Computed values

formula, case, method, remark, nearest O neighbor distance of the Ti solute [angstrom], Bader charge of the Ti solute [e], Hirshfeld-projected local moment on the Ti impurity atom [μ_B], Voronoi polyhedral volume of the Ti solute atom [Å^3]
Ti in place of Si at the coincident-lattice interface between the Si-terminated (111) face of NiSi2 and the O-terminated (0001) face of α-quartz SiO2, "most favorable segregation site, 1 solute per 0.88 nm², supercell with 7:4 surface cells, rotation angle 19.1°, in-plane strains in SiO2 of 2.4% and 2.4%", r²SCAN, "an idealized interface, with no sites tried inside the SiO2; the partner has distorted", 1.80, 1.86, 0.00, 14.6